According to r²SCAN+rVV10, the etch step (*Ge)SiH3 → *GeH + SiH2(g) (SiH2 leaving) on Ge(111), with one H on each top Ge atom (1.25 nm² cell) has a zero-point correction to the reaction energy (to the separated products) of -0.16 eV.

According to r²SCAN+rVV10, the etch step (*C)2(*CH)CH + O(g) → (*C)2(*CH)C• + OH(g) (O• taking H) on diamond(100)-(2×1), with one H on each dimer atom (1.01 nm² cell) (remark: other bonds change too) has a zero-point correction to the reaction energy (from the separated reactants to the separated products) of -0.11 eV.